At the one-shot HSE06 on r2SCAN+rVV10 orbitals and geometries level, a free-standing (011) film of 8 cation layers cut from monoclinic (P21/c) HfO2 (with 3 NH3 taken up on each face per 37 Å² cell) (remark: not checked against measurements; sensitive to the arrangement of H; the k-mesh can miss a band edge) shows an electron affinity (from the bulk band edge, face with the higher vacuum level) of -0.59 eV and an electron affinity (from the bulk band edge, face with the lower vacuum level) of -0.71 eV.
At the r2SCAN+rVV10 level, an unsupported 5-cation-layer ZrO2 (101) slab cleaved from the tetragonal P42/nmc phase (Miller indices referred to a 3.6 × 3.6 × 5.2 Å cell, under -3% biaxial strain, clean surfaces) (remark: not checked against measurements; the k-mesh can miss a band edge) shows an electron affinity (from the bulk band edge, mean of both faces) of 3.09 eV.
According to HSE06 on r2SCAN+rVV10 geometries, a vacuum-separated Hf0.5Zr0.5O2 (011) slab containing 8 cation layers and constructed from the monoclinic structure (space group P21/c) (ordered in alternate Hf and Zr planes, lattice relaxed in the film plane, areas from the initial cut, zero adsorbate coverage) (remark: not checked against measurements; the k-mesh can miss a band edge) has an electron affinity (from the bulk band edge, mean of both faces) of 1.73 eV.